Calculated properties

| Compound | Space group | Case | Functional | Remark | Result |
|---|---|---|---|---|---|
| low-density amorphous structure of InGaZnO4 at 4.75 grams per cubic centimetre | - | Ga atom (bonded to 4 O; 3.57 Å from the defect) at an O vacancy holding one H (charge +1; as H on metal; the missing O was bonded to 2 Ga and 1 Zn; nearest metals Ga at 1.7 Å, Ga at 1.9 Å, Zn at 2.3 Å, Ga at 3.6 Å and In at 3.8 Å) | r²SCAN | not checked against measurements; a learned potential made the glass; without the cell's charged background, about 0.2 eV higher per unit of positive charge; with the core hole its sign may differ | initial-state Ga 1s binding-energy shift (relative to its element's mean in the defect-free film) 0.01 eV; initial-state Ga 1s binding-energy shift (relative to the same atom without the defect) 0.01 eV |
| ZrCp(NMe2)3 adsorbed on Si(100)-(2×1), with one NH2 and one H on each dimer, and every NH2 on the same side of the row | - | coverage 0.85 per nm², intact | r2SCAN+rVV10 | - | net Bader charge on the adsorbate 0.01 e; vacuum level shift on adsorption -0.40 eV |
| amorphous phase of In-Ga-Zn-O with 1:1:4 cation stoichiometry | - | Ga atom (bonded to 4 O at 1.81 to 1.87 Å) (the higher in coupling of 2 such), defect-free, quenched sample 3 | r2SCAN with semicore states | such values missed their lab check; a learned potential made the glass | quadrupole coupling C_Q of ⁷¹Ga -11.0 MHz |
| baddeleyite-type HfO2 | - | substitutional aluminum on the hafnium site (Al_{Hf}), net spin 2 μB at charge +1 and 1 μB at charge 0 | HSE | the same atoms are lower as another defect; such values missed their lab check | effective phonon energy (charge +1, along the +1/0 configuration coordinate) 28 meV; relaxation energy (charge 0, from the geometry of charge +1) 1.17 eV; Huang Rhys factor (charge 0, from the geometry of charge +1) 32; effective phonon energy (charge 0, along the +1/0 configuration coordinate) 31 meV; emission width at 0 K (electron capture at charge +1) 0.49 eV |
| freestanding anatase-phase (I41/amd) TiO2 nanosheet with (101) faces and 4 cation layers | - | 2×1 cell, with 2 × (O replaced by 2 F) on each face per 39 Å² cell | r2SCAN+rVV10 | not checked against measurements; the k-mesh can miss a band edge | electron affinity (from the bulk band edge, mean of both faces) 6.99 eV |
| polar orthorhombic (Pca21) Hf0.5Zr0.5O2 with Sc on 6.25% of the cation sites and compensating vacancies on 1.56% of the O sites | - | (001) film at -3% biaxial strain, one quasi-random Hf15Zr15Sc2O63 cell | r2SCAN+rVV10 | - | mean Born effective charge of Sc 3.93 e; mean Born effective charge of Hf 5.22 e; mean Born effective charge of Zr 5.32 e; mean Born effective charge of O -2.63 e |
| amorphous Ga-Zn oxide (Ga:Zn = 1:5) | - | Zn atom (bonded to 5 O; 3.81 Å from the defect) at an O vacancy holding one H (charge -1; as H on metal; the missing O was bonded to 4 Zn; nearest metals Zn at 1.4 Å, Zn at 1.6 Å, Zn at 1.8 Å, Zn at 2.2 Å and Zn at 3.6 Å) | HSE06 on r2SCAN geometries | such values missed their lab check; a learned potential made the glass; metals trap two of the electrons, and in HSE06 such forms are almost never as stable as charge +1 | quadrupole coupling C_Q of ⁶⁷Zn -12.8 MHz |
| alpha-Al2O3 | - | substitutional iron on the aluminum site (Fe_{Al}), charge -2, spin 3/2, about C3 symmetry, nucleus: O with 3 Al at 1.78 to 1.89 Å and 1 Fe at 2.29 Å, 2.29 Å from the atom with the most spin, mean of 3 alike | r2SCAN on HSE06 geometries | in a test radical the isotropic part was over 25% off the all-electron value | isotropic ¹⁷O hyperfine coupling a -13.1 MHz; axial ¹⁷O hyperfine coupling b (A∥ = a + 2b) -1.90 MHz |
| pristine Ru(0001) | - | band of the Si-C stretch of CH3 bonded to Si (mixed with the rock of CH3 bonded to Ru and Si; one mode per cell) at the reacting site before the step Cl* + SiMe3* → SiMe3Cl (earlier: SiMe3Cl dissociates at its bond to Cl), 1.0 nm² cell | rev-vdW-DF2 | - | mean length of the stretching bonds 1.900 Å |
| H2S on a fluorinated β-Ga2O3(010) slab with 2.9 terminal and 8.7 bridging F per square nanometre | - | coverage 0.73 per nm², intact | RPA+rSE@PBEsol//r2SCAN+rVV10 | not checked against measurements; the surface is metastable, as it has a lower form | adsorption energy (negative if bound) -1.11 eV |
| TaN(10-11) surface reaction CNH* → CN* + H* (ε phase, N-terminated slab) | - | - | rev-vdW-DF2 | a much lower path may exist | N-H distance in the transition state (breaking bond) 1.33 Å; magnitude of the transition state's imaginary frequency (rigid slab) 796 cm-1; net Bader charge on the adsorbate in the transition state -0.97 e; zero-point correction to the forward barrier -0.16 eV |
| single manganese adatom at a close-packed step of Cu(100) | - | - | RPBE | - | energy at the step's foot relative to the terrace -0.430 eV |
| gas-phase dissociative electron attachment e⁻ + Fe(CO)4(SMe2) → Fe(CO)4⁻ + Me2S | - | - | B2GP-PLYP-D3(BJ)//ωB97X-D3(BJ) | not checked against measurements; the double hybrid and the other functionals disagree; spin-contaminated | thermochemical threshold energy at 0 K 0.75 eV |
| hexagonal GeO2 | - | germanium vacancy (V_{Ge}), charge -1, spin 1/2, about C1 symmetry, nucleus: O with 1 Ge at 1.77 Å, with the most spin | HSE | this charge is never the stable one | principal ¹⁷O hyperfine value (smallest in size) 101 MHz; principal ¹⁷O hyperfine value (middle in size) 104 MHz; principal ¹⁷O hyperfine value (largest in size) -313 MHz; core-polarization part of the isotropic ¹⁷O hyperfine coupling 118 MHz |
| isolated neutral Sc–Pb diatomic system | - | lowest electronic state found, positive if the Pb end is positive | scalar-relativistic r2SCAN | - | dipole moment (0.3 Å apart) 2.61 D; dipole moment (0.35 Å apart) 2.87 D; dipole moment (0.4 Å apart) -0.62 D; dipole moment (0.45 Å apart) 2.39 D; dipole moment (0.5 Å apart) -2.07 D; dipole moment (0.6 Å apart) -4.40 D |
| isolated neutral Ni–Hg diatomic system | - | lowest electronic state found, relative to the separate atoms | scalar-relativistic CCSD(T) | not checked against measurements; less sure, as one determinant describes the pair poorly | interaction energy (1.8 Å apart) 5.173 eV |
| gaseous Ru(CO)3(NMe3)⁺ | - | doublet, cation of: tricarbonyl(trimethylamine)ruthenium | ωB97X-D3(BJ) | - | highest Hirshfeld spin population on one carbonyl ligand 0.01; Hirshfeld spin population on the trimethylamine ligand 0.02 |
| α-cristobalite SiO2(101) with a surface Cl concentration of 4.9 × 10¹⁴ atoms/cm² | - | etch step (*O)3SiCl + HF(g) + NH3(g) → (*O)3SiF + HCl(g) + NH3(g) (HF replacing Cl, with NH3 as the proton's relay), 1.63 nm² cell | HSE06-D3(BJ)//r2SCAN+rVV10 | not checked against measurements | co-adsorption energy of both molecules before reaction (negative if bound) -0.92 eV; reaction energy (from the separated reactants to the separated products) -0.42 eV |
| host-atom diffusion along the Σ9 (114)[1-10] symmetric tilt CSL boundary in Al (fcc) | - | - | RPBE | the same calculation in r2SCAN missed its lab check | activation energy including any defect formation (along [1-10]) 0.47 eV; activation energy including any defect formation (along [22-1]) 1.07 eV; activation energy in the easiest direction minus the bulk's -0.77 eV |
| amorphous phase of In-Ga-Zn-O with 1:3:6 cation stoichiometry | - | Zn atom (bonded to 4 O; to 3 O without the defect; 3.88 Å from the defect) at an O vacancy holding one H (charge -1; as H on metal; the missing O was bonded to 1 Ga and 2 Zn; nearest metals Ga at 1.5 Å, Zn at 1.7 Å, Zn at 1.8 Å, Zn at 2.7 Å and Ga at 3.3 Å) | r²SCAN | not checked against measurements; a learned potential made the glass; metals trap two of the electrons, and in HSE06 such forms are almost never as stable as charge +1; without the cell's charged background, about 0.2 eV higher per unit of positive charge; with the core hole its sign may differ | initial-state Zn 1s binding-energy shift (relative to its element's mean in the defect-free film) -0.27 eV; initial-state Zn 1s binding-energy shift (relative to the same atom without the defect) -0.71 eV |
| Ti2N | P42/mnm | dissolved Ni, rich limits set by the pure elements or spontaneous vacancies, ignoring other compounds | RPBE on r2SCAN geometries | the same calculation in r2SCAN missed its lab check | equilibrium activation energy of diffusion by Ti vacancies, from its most stable site (Ti-rich) 5.70 eV; equilibrium activation energy of diffusion by Ti vacancies, from its most stable site (N-rich) 3.41 eV |
| CuAl2 | I4/mcm | C trapped at a vacancy of Al, C next to 4 Al | PBEsol on rescaled r2SCAN geometries | not checked against measurements | binding energy of interstitial C to the vacancy (positive if they attract, without zero-point energy) 0.24 eV; binding energy of interstitial C to the vacancy (positive if they attract, with zero-point energy from r2SCAN) 0.24 eV |
| single N-for-O substitution in an amorphous oxide with cation composition In:Ga:Zn = 5:1:3 | - | charge 0, with N bonded to Zn at 2.09 Å, In at 2.11 Å, In at 2.23 Å, In at 2.61 Å | r²SCAN | a learned potential made the glass | Bader charge of that N -1.10 e |
| monoclinic ZrO2 | P21/c | oxygen self-interstitial (O_{i}), charge -1, spin 1/2, about C1 symmetry, nucleus: O with 2 O at 2.04 to 2.32 Å and 3 Zr at 2.11 to 2.36 Å, part of the defect and with the most spin | r2SCAN on HSE06 geometries | this charge is never the stable one; in a test radical the isotropic part was over 25% off the all-electron value | isotropic ¹⁷O hyperfine coupling a -87.6 MHz; axial ¹⁷O hyperfine coupling b (A∥ = a + 2b) -93.1 MHz |
| single Nb atom on free-standing graphene with an N-doped divacancy (4 rim C atoms replaced by N) | - | at the transition state for passing through | r2SCAN+rVV10 | - | deformation energy of the sheet 1.52 eV |
| the aqueous cleavage of the B-O bond of [BF3-OH]⁻ by HF with H3O⁺ | - | 3 further explicit waters, etchant at 1 mol/L, its parts already together, direct path with no adduct | ωB97M-V/SMD//B3LYP-D4 | this method missed its lab check | Gibbs energy of the reactant complex relative to the separated reactants (25 °C) 2.0 kJ/mol; Gibbs energy of the transition state relative to the separated reactants (B-F forms, B-O breaks and H transfer, 25 °C) 75.2 kJ/mol; Gibbs energy of the product complex relative to the separated reactants (25 °C) -25.7 kJ/mol |
| amorphous hydrogenated silicon-rich nitride (SiN:H) with 13 atomic percent hydrogen (simulation cell Si52N56H16) | - | reaction Si-N + H2O → Si-OH + H-N of one molecule with one Si-N bond, at one 1.81 Å bond picked for a low product, with the attacked Si bonded to 1 H, 2 N and 1 Si, and the leaving N to 3 Si at angles of 107° and 133° to the bond | r2SCAN+rVV10 | barely checked against measurements; the glass is a bond-switching model; probably about 0.2 eV too low, to judge by coupled cluster on molecules; includes a lasting rearrangement of the glass | transition-state energy (relative to the free gas and the empty glass) 0.59 eV |
| Si0.5Ge0.5(100)-(2×1), with one Cl on each dimer atom, after replacing 1.6 Cl per nm² by F | - | removal of one surface atom as SiF(g), 1.23 nm² cell | HSE06//r2SCAN+rVV10 | not checked against measurements; an upper bound; one random arrangement of the alloy | removal energy (at the easiest site found, with any ligands taken from the surface) 5.45 eV |
| surface reaction cyclo[C(CH2CH3)(SiCl2)CHCHCHCH](ads) → EtCp(ads) + SiCl2(ads) on Ru/Si-terminated RuSi(110) (CsCl structure) | - | - | r2SCAN+rVV10//rev-vdW-DF2 | not checked against measurements | reaction energy (each species adsorbed separately) 0.05 eV |
| amorphous hydrogenated silicon carbonitride (a-SiCN:H) containing 39 at.% hydrogen (Si36N22C28H54 model) | - | one H2O molecule, at one cell's bottleneck, in a ring of 13 Si, 10 C and 3 N atoms, centred 1.92 Å from the nearest atom of the undisturbed glass, closest contact H to H 1.95 Å | rev-vdW-DF2 on r2SCAN+rVV10 geometries | not checked against measurements; the glass is a bond-switching model; for the intact gas, which may also react with the glass | barrier to permeation (highest point of the easiest path through the glass, relative to the free gas) 0.28 eV; barrier to diffusion (highest point of the easiest path through the glass, relative to the lowest site) 0.82 eV |
| the gas-phase reaction PtCpMe3 → PtMe3 + Cp | - | - | a collision-limit estimate on r2SCAN-D4//PBE0-D3(BJ) | not checked against measurements | log10 of an upper bound on the high-pressure rate constant in s⁻¹ (200 °C) -10.1; log10 of an upper bound on the high-pressure rate constant in s⁻¹ (300 °C) -4.8; log10 of an upper bound on the high-pressure rate constant in s⁻¹ (400 °C) -1.0 |
| amorphous In-Ga-Zn oxide (In:Ga:Zn = 4:2:3) | - | O atom (bonded to 1 In and 2 Zn; 3.04 Å from the defect) at an O vacancy holding two H (charge 0; as two H on metals; the missing O was bonded to 3 In and 1 Zn; nearest metals Zn at 2.1 Å, In at 2.2 Å, In at 2.3 Å, In at 2.5 Å and Zn at 3.1 Å) | LAK on r2SCAN geometries | such values missed their lab check; a learned potential made the glass | quadrupole coupling C_Q of ¹⁷O 4.11 MHz |